Computed values

PW91 predicts that Li on the Na site (Li_{Na}) in NaNCO (R3m, rhombohedral) (1 of 8 replaced) has a theoretical widest gap near the Fermi level of 4.614 eV and a theoretical gap between filled and empty levels of 4.614 eV. r2SCAN meta-GGA predicts that P on the Si site (P_{Si}) (site 5 of 5) in CSi5 (P-6m2, hexagonal) (1 of 30 replaced) has a lattice constant a of 3.581 Å, a lattice constant c of 17.97 Å, a mean distance from the doped site to its 4 nearest neighbours of 2.267 Å and a change in volume per atom of -0.277 %.